Calculations on RbScO$_{2}$ in R$\bar{3}$m with r2SCAN yield a shear modulus of 65 GPa and a Young's modulus of 163 GPa.
With r2SCAN+rVV10, we obtain for CaAs (30$\bar{3}$4) in P$\bar{6}$2m a work function of 3.81 eV.
With HSEsol, we obtain for CdIn$_{2}$GeAs$_{4}$ in I$\bar{4}$2m a calculated least direct gap of 0.47 eV, a density of 5.69 g/cm³ and an energy above competing phases of 6 meV/atom.
With RPBE, we obtain for the (01-15) surface of ZrTa2C2 in R-3m an adsorption energy of H by RPBE of -1.23 eV.
With HSE06, we obtain for SrSiO3 in Pm-3m a complexity factor of the electrons in HSE06 of 1, an electron mass in HSE06, in the lightest direction of 0.34 mₑ, an electron mass in HSE06, in the heaviest direction of 0.34 mₑ, a least vertical distance from the electrons' band to the next, near its edge, in HSE06 of 2.67 eV, an assured complexity factor of the electrons in HSE06 of 1 and an assured density-of-states mass of the electrons in HSE06 of 0.34 mₑ.
With r2SCAN, we obtain for the (321) surface plane of Zr$_{2}$Si (dizirconium silicide) in I4/mcm a surface energy of 2.23 J/m2.
With r2SCAN, we obtain for the (110) surface of Mg3CdS4 in Pmn21 a surface energy of 0.59 J/m2.
Calculations on GeAs2Se4 in R-3m with r2SCAN+rVV10 yield a shear modulus of 29 GPa and a Young's modulus of 72 GPa.
With r2SCAN, we obtain for AcCdIn$_{2}$ in Pnma an energy of formation of -0.50 eV/atom.
Calculations on Nb$_{5}$Te$_{2}$ in I4/mmm with r2SCAN+rVV10 yield a density of 8.07 g/cm³, an energy above competing phases of 18 meV/atom, a cohesive energy of 5.79 eV/atom and a states at Fermi level of 0.89 per eV per atom.
Calculations on RhHf$_{7}$O$_{16}$ in P1 with r2SCAN yield a bulk modulus of 136 GPa.
With HSE06, we obtain for chalcopyrite copper gallium sulfide a calculated band gap of 2.14 eV. In the lab, it shows a band gap of 2.4 eV (chalcopyrite, 300 K).
Calculations on La4Ge7 in C2221 with r2SCAN yield a calculated band gap of 0.00 eV.
With r2SCAN+rVV10, we obtain for NiAs-type RhBi in P6$_{3}$/mmc an energy of formation of -0.20 eV/atom.
Calculations on Pd$_{6}$CuSb in C2/m with r2SCAN yield a volume of 15.2 Å³/atom.
Calculations on V$_{7}$Ga in F4$_{1}$32 with r2SCAN yield an energy of formation of -0.15 eV/atom.
With HSE06, we obtain for K$_{2}$WO$_{4}$ (potassium tungstate) in Pnma a calculated band gap of 6.22 eV.
Calculations on NaFeAs$_{2}$O$_{7}$ in C2 with r2SCAN+U yield a density of 4.19 g/cm³ and an energy above competing phases of -12 meV/atom.
With r2SCAN, we obtain for NbSe in Fm-3m (no spin) an energy of formation of -0.16 eV/atom.
With HSE06, we obtain for Cd$_{2}$ZnO$_{3}$ in Cmc2$_{1}$ (carriers: electrons) an electron mass in HSE06, in the lightest direction of 0.19 mₑ, an electron mass in HSE06, in the heaviest direction of 0.21 mₑ, an assured density-of-states mass of the electrons in HSE06 of 0.19 mₑ, a complexity factor of the electrons in HSE06 of 0.9, an assured complexity factor of the electrons in HSE06 of 0.9 and a least vertical distance from the electrons' band to the next, near its edge, in HSE06, up to 5 eV of 4.41 eV.
With G0W0 from r2SCAN, before the exciton, we obtain for PrSF in P4/nmm (remark: 4f levels left out) a calculated band gap by G0W0, before the exciton of 2.92 eV.
With r2SCAN, we obtain for InSiS3 in P1 a shear modulus of 14 GPa and a Young's modulus of 35 GPa.
With r2SCANh, we obtain for Sr$_{7}$CaCu$_{16}$Si$_{8}$Se$_{32}$ in P1 an energy of formation of -0.90 eV/atom.
With r2SCAN, we obtain for YScO$_{2}$ in R$\bar{3}$m a volume of 16.7 Å³/atom.